Simulation summary

HSE06 hybrid DFT predicts that a (011)-oriented beta-calcium pentafluoroaluminate surface (terminated by F over 2 F and Al, from the bulk band edges) has an IP of 10.20 eV.
r²SCAN+U gives a (110)-oriented FeSbO2F2 surface (space group C2/c) (terminated by half a plane of F over half a plane of Fe, F, half a plane of F and SbO, from the bulk band edges) an IP of 7.10 eV.
r²SCAN+rVV10 gives a (11-20)-oriented GaInAsP surface (space group R3m) (terminated by GaInAsP over GaInAsP, from the bulk band edges) an IP of 4.88 eV.
r2SCAN meta-GGA predicts that the (100) surface of LiCa2C3H (space group P4/mbm) (ending in Ca over C, from the bulk band edges) has an IP of 1.86 eV.
r2SCAN meta-GGA gives a (110)-oriented orthorhombic antimony sesquioxide surface (space group Pccn) (terminated by Sb over O, from the bulk band edges) an IP of 5.30 eV.
HSE06 hybrid DFT predicts that the (001) surface of CaPtO3 (space group Cmcm) (ending in O over Pt, from the bulk band edges) has an IP of 7.50 eV.
HSE06 hybrid DFT predicts that a (001)-oriented RbH2I3O9 surface (space group P1) (terminated by O (out of HO2) over H, from the bulk band edges) has an IP of 7.95 eV.
r2SCAN meta-GGA predicts that the (101) surface of Na2ZnV2O7 (space group P-421m) (ending in O (out of 3 O) over Na, 2 O (out of 3 O) and V, from the bulk band edges) has an IP of 7.78 eV.
HSE06 hybrid DFT gives the (101) surface of MgP2 (space group P43212) (ending in Mg (out of MgP) over P (out of MgP) and P, from the bulk band edges) an IP of 5.41 eV.
HSE06 hybrid DFT gives a (0001)-oriented FeMg2BaH8 surface (space group P-3m1) (terminated by 3 H over Mg, from the bulk band edges) an IP of 5.57 eV.
r²SCAN+rVV10 predicts that a (001)-oriented AuBaSbTe3 surface (space group P21/m) (terminated by Te over Sb, Te and Ba, from the bulk band edges) has an IP of 4.82 eV.
r²SCAN+rVV10 gives a (100)-oriented ZnCaBaP2 surface (space group Cmc21) (terminated by ZnCaBaP2 over ZnCaBaP2, from the bulk band edges) an IP of 3.67 eV.
HSE06 hybrid DFT predicts that a (010)-oriented IrAgSr2O6 surface (space group P-1) (terminated by O over O and O, from the bulk band edges) has an IP of 6.07 eV.
HSE06 hybrid DFT gives a (11-20)-oriented Al4B6O15 surface (space group R3) (terminated by O over Al, from the bulk band edges) an IP of 9.09 eV.
HSE06 hybrid DFT predicts that the (001) surface of disodium carbonate (Na2CO3) (space group C2/m) (terminated by half a plane of Na over O, from the bulk band edges) has an IP of 4.96 eV.
HSE06 hybrid DFT gives a (001)-oriented Mg4CN4 surface (space group Pnma) (terminated by Mg over N, from the bulk band edges) an IP of 3.88 eV.
r²SCAN+rVV10 predicts that a (112)-oriented Ba5Sb3F surface (space group I4/mcm) (terminated by half a plane of Ba2F2 over Ba, from the bulk band edges) has an IP of 2.33 eV.
r2SCAN meta-GGA gives a (010)-oriented CsUO5SeCl surface (space group P21/c) (terminated by half a plane of Cs over O, Cl, 2 O, USe, O, O, O, O, USe, 2 O, Cl, O, 2 Cs and O, from the bulk band edges) an IP of 6.68 eV.
r²SCAN+rVV10 predicts that a (100)-oriented Cd3HgTe4 surface (space group P-43m) (terminated by Hg (out of HgCd) over 2 Te, from the bulk band edges) has an IP of 5.23 eV.
r²SCAN+rVV10 gives the (001) surface of anti-Ruddlesden–Popper Ba4As2O (space group I4/mmm) (ending in Ba over As, from the bulk band edges) an IP of 3.25 eV.
r2SCAN meta-GGA predicts that a (011)-oriented ZrCrCuS4 surface (space group Imma) (terminated by half a plane of Cr over Cu, from the bulk band edges) has an IP of 4.91 eV.
r2SCAN meta-GGA gives the (210) surface of BaSi2O5 (space group Pnma) (ending in half a plane of O over O and Ba, from the bulk band edges) an IP of 7.30 eV.
r2SCAN meta-GGA gives a (110)-oriented CaCl2-type platinic oxide surface (terminated by O over O and 2 Pt, from the bulk band edges) an IP of 7.49 eV.
r²SCAN+rVV10 predicts that the (010) surface of CsSbSe2 (space group P21/c) (ending in half a plane of Se over Sb, Se, Cs, Cs, Se, Sb, 2 Se and Sb, from the bulk band edges) has an IP of 5.67 eV.
HSE06 hybrid DFT predicts that the (10-1) surface of sodium yttrium bromide (Na3YBr6) (space group P21/c) (terminated by Br over Br, from the bulk band edges) has an IP of 8.07 eV.
HSE06 hybrid DFT gives a (0001)-oriented BiSbTe3 surface (space group R3m) (terminated by Te over Sb, from the bulk band edges) an IP of 4.92 eV.
HSE06 hybrid DFT predicts that the (100) surface of thoreaulite (Ta2SnO6) (terminated by half a plane of Sn over O, from the bulk band edges) has an IP of 5.52 eV.
r2SCAN meta-GGA gives a (101)-oriented Ga2CuAgSe4 surface (space group I-4) (terminated by Cu over Se, from the bulk band edges) an IP of 5.21 eV.
r²SCAN+rVV10 gives a (210)-oriented HgMg3Se4 surface (space group P-43m) (terminated by Hg (out of MgHg) over Se, half a plane of Mg and Se, from the bulk band edges) an IP of 6.14 eV.
r2SCAN meta-GGA predicts that the (0001) surface of La6IrO12 (space group R-3) (ending in 3 O over 3 O and 3 La, from the bulk band edges) has an IP of 5.35 eV.
r2SCAN meta-GGA predicts that a (100)-oriented perovskite RuYO3 surface (terminated by 2 O over Y, from the bulk band edges) has an IP of 4.48 eV.
HSE06 hybrid DFT gives a (110)-oriented C6H12Cl2GeSe2 surface (space group Cmc21) (terminated by H over Ge, from the bulk band edges) an IP of 5.15 eV.